At the HSE06 level, trigonal MgZn2S3 (P3m1, trigonal) (constrained to the MgCd2S3 lattice) shows a calculated band-gap energy of 2.76 eV.
According to PBEsol, cubic ZnSnF6 (Fm-3m, cubic) has a calculated band-gap energy of 3.32 eV.
According to HSE06, tetragonal SrFeRhP2 (I-4m2, tetragonal) has a calculated band-gap energy of 0.00 eV.
According to SCAN, tetragonal WGe2 (I4/mmm, tetragonal) (uniaxially strained by -1% along [110]) has a calculated band-gap energy of 0.00 eV.
At the HSE06 level, orthorhombic TiWN2 (Pmmn, orthorhombic) shows a calculated band-gap energy of 0.00 eV.
At the optB88-vdW level, orthorhombic Be2SnZn2S5 (Imm2, orthorhombic) shows a calculated band-gap energy of 0.31 eV.
At the HSE12+SOC level, Pt2Ge (P63/mmc) shows a calculated band-gap energy of 0.00 eV.
According to SCAN, TiCo2Ge (Fm-3m) (+2% biaxial strain in the (110) plane, other dimensions held) has a calculated band-gap energy of 0.00 eV.
According to HSE06, tetragonal BaZn2P2 (I4/mmm, tetragonal) has a calculated band-gap energy of 0.57 eV.
At the r2SCAN level, TaO (Fm-3m) shows a calculated band-gap energy of 0.00 eV.
At the PBE0 level, rhombohedral YCrF6 (R-3, rhombohedral) shows a calculated band-gap energy of 6.60 eV.
According to HSE06+D3(BJ), orthorhombic Tl2O2ClI (Pmm2, orthorhombic) (under biaxial strain of +3.6% in the (001) plane) has a calculated band-gap energy of 0.69 eV.